GGA-PBEsol predicts that Ge2InSb3Se8 (C222) has a volume per atom of 25 Å³ per atom. GGA-PBE gives ordered Ge₀.₇₅Si₀.₂₅O₂ (P2, #3) (+1.5% uniaxial deformation along [100]) a volume per atom of 9 Å³ per atom.